Calculated properties

BaSr2Ca3 (P4/mmm) (-1% (100) biaxial strain) was studied in HSE06 hybrid DFT, where its calculated band gap equals 0.00 eV.

Within HSE06 hybrid DFT, W3MoO12 (I4mm) (-2% (110) biaxial strain) is found to have a calculated band gap of 1.46 eV.

ScAgTiSe4 (Imma) (with the lattice vectors of ScAgZrSe4) was studied in PBE0, where its calculated band gap equals 1.32 eV.

In3GaNAs3 (R3m) (at 2 GPa) was studied in SCAN+rVV10, where its calculated band gap equals 0.00 eV.

Within vdW-DF-cx, SiPH6F (R3m) is found to have a calculated band gap of 5.04 eV.

Ta2WGe2 (P4/mbm) (+3% biaxial strain in the (001) plane, other dimensions held) was studied in DFT (PBEsol), where its calculated band gap equals 0.00 eV.

Within HSE06 hybrid DFT, BaRuN3 (Pmc21) is found to have a calculated band gap of 0.00 eV.

Within PBE0, Pb4SSe2Te (R3m) is found to have a calculated band gap of 1.44 eV.

CaGeTe2 (Fd-3m) was studied in DD-PBE0, where its calculated band gap equals 2.07 eV.

YGe2TaO8 (I-4m2) (+1.5% axial strain in the [001] direction) was studied in HSE03, where its calculated band gap equals 4.96 eV.

Hf2Sn3S6Se4 (P3m1) (at 3 GPa) was studied in r²SCAN+D3(BJ), where its calculated band gap equals 0.91 eV.

InAl6P7 (R3m) (+2% uniaxial strain along [11-20], other dimensions held) was studied in HSE06 hybrid DFT, where its calculated band gap equals 1.72 eV.

Within r2SCAN meta-GGA, Pd5CdSb (P4/mmm) is found to have a calculated band gap of 0.00 eV.

InAl3Sb3As (P3m1) was studied in CAM-B3LYP, where its calculated band gap equals 2.87 eV.

Zn2SiO4-V was studied in r2SCAN meta-GGA, where its calculated band gap equals 2.93 eV. In the lab, Zn2SiO4 (willemite, R-3) shows a band gap of 5.4 eV.

BSe (R-3m) (at 3 GPa) was studied in PBEsol+D3, where its calculated band gap equals 1.35 eV.